LDA gives an anatase TiO2 supercell of 16 formula units with 1 Al substituting for Ti and 1 Cl for O (lowest arrangement found, stress-free, space group P1, the ideal anatase cell's axes a ≤ b) (remark: the same calculation in r2SCAN+rVV10 missed its lab check; the cell is polar, so this may be a frozen ferroelectric's response) a fraction of the c-axis ionic permittivity due to the soft mode of 0.20.